First-principles data

r²SCAN run on Mn3Co4Si (space group I4/mmm) finished: B0 = 220 GPa